| compound | space group | functional | net magnetic moment μ [μ_B/atom] |
|---|---|---|---|
| VWSe2S2 | P-6m2 | r²SCAN+rVV10 | 0.17 |
| BaSrHfNbO6 | F-43m | r²SCAN | 0.00 |
| TlSnVCl6 | P312 | r²SCAN+U+rVV10 | 0.22 |
| Ag3UCl8 | C222 | r²SCAN+U | 0.00 |
| NiRh2Pt6 | C2/m | r²SCAN | 0.00 |
| V2Sn | I4/mmm | r²SCAN | 0.00 |
| KPbCoBr5 | C2/c | r²SCAN+U+rVV10 | 0.00 |
| ordered Ti3In0.75Ga0.25 | P4/mmm | r²SCAN | 1.13 |
| Y6PdZn | I4/mmm | r²SCAN | 0.00 |
| RbCuFe2Cl8 | C2/m | r²SCAN+U+rVV10 | 0.00 |
| SrCa14La | P4/mmm | r²SCAN | 0.00 |
| AgRe2O8 | P-1 | r²SCAN+rVV10 | 0.09 |
| BaGdI4 | C2/c | r²SCAN+rVV10 | 0.00 |
| AgRu(PO4)2 | C2/m | r²SCAN | 0.00 |
| Li2CaUSe4 | P2/m | r²SCAN | 0.00 |
| VPt6Al | P4/mmm | r²SCAN | 0.00 |
| MgNiMn3O8 | R-3m | r²SCAN+U | 0.54 |
| EuMg2H6 | P4/mmm | r²SCAN | 0.78 |
| CsPdF3 | Pm-3m | r²SCAN | 0.00 |
| Sc2CrNpO8 | Cmmm | r²SCAN | 0.00 |
| V2PtGa | P4/mmm | r²SCAN | 0.00 |
| NaCa2TcO5 | Immm | r²SCAN | 0.00 |
| Fr2AmO4 | I4/mmm | r²SCAN | 0.00 |
| CrTaO4 (chromium(III) tantalate) | C2/m | r²SCAN+U | 0.00 |